| Crystal | Space group | System | Method | Remark | Nearest-neighbour Ba–F distance, charge state -1 [Å] | off-centre displacement of the Ba atom at charge -1 [Å] |
|---|---|---|---|---|---|---|
| α-aluminum fluoride | R-3c, #167 | aluminum-site barium (BaAl) | DD-RSH-CAM | this charge state isn't settled | 2.34 | 0.43 |